Computed values

compound	symmetry	system	theory	result
LaPtPdIn intermetallic	#187	Ni-for-Pt substitution (NiPt), site fraction 1/8	r2SCAN	lattice parameter a 4.635 Å; unit-cell parameter c 9.449 Å; average of the 11 shortest interatomic distances from the doping site 2.998 Å; volumetric strain based on volume per atom -0.512 %
CoNiZn2	Fm-3m	Li substituting for Ni, 1 in 8	r2SCAN	lattice parameter a 5.695 Å; average of the 8 shortest interatomic distances from the doping site 2.478 Å; volumetric strain based on volume per atom 0.381 %